{"compound": "the reaction Rh(Me-amd)(CO)2* → Rh(CH3NC(CH3)NCH2)(CO)2* + H* on Rh(111) precovered with 10.2 O per nm²", "system": "1.57 nm² cell, Me-amd: N,N'-dimethylacetamidinate", "method": "rev-vdW-DF2", "carbon-hydrogen distance in the activated complex (bond being broken) [Å]": 1.55, "magnitude of the imaginary frequency at the transition state in the rigid-slab approximation [cm⁻¹]": 647, "net Bader charge of the adsorbate at the transition state [e]": 0.70, "ΔE_ZPE‡ for the forward reaction [eV]": -0.17}